Within HSE06, interstitial H near the nitrided SiO$_{2}$/4H-SiC(11-20) interface (2.1 Å from interface 1 in a-SiO$_{2}$, bonded to 1 N for q = +1 and to 1 Si for q = -1) (remark: one site in one model) is found to have a M$_{tot}$ (spin) for charge state -1 of 0.00 μB, a shortest bond length of the H atom, to Si, charge state -1 of 1.496 Å and a q$_{IAO}$(H), charge state -1 of -0.24 e.
Within HSE06, an N vacancy with added O near the interface of SiO2 on GaN(1-100) (0.5 Å into the GaN from interface 1) (remark: one site in one model) is found to have a M$_{tot}$ (spin) for charge state +1 of 0.00 μB, a shortest bond length of the O atom, to Si, charge state +1 of 1.788 Å and a q$_{IAO}$(O), charge state +1 of -0.75 e.
A Si dangling bond (backed by three Si, a centre of the Pb family) with P in place of the Si near the interface of SiO$_{2}$ on Si$_{0.75}$Ge$_{0.25}$(110) coherently strained to Si (depth in Si$_{0.75}$Ge$_{0.25}$ = 0.8 Å, relative to interface 2) was studied in HSE06 (remark: one site in one model), where its M$_{tot}$ (spin) for charge state 0 equals 0.00 μB, its shortest bond length of the P atom, to Si, charge state 0 equals 2.270 Å and its q$_{IAO}$(P), charge state 0 equals -0.29 e.
Within HSE06, interstitial Ga near the interface of amorphous HfO2 on amorphous InGaZn4O7 (0.1 Å into the amorphous HfO2 from interface 2, bonded to 5 O at charge +3, bonded to 5 O at charge +1) (remark: one site in one model) is found to have a M$_{tot}$ (spin) for charge state +3 of 0.00 μB, a shortest bond length of the Ga atom, to O, charge state +3 of 1.871 Å and a q$_{IAO}$(Ga), charge state +3 of 1.03 e.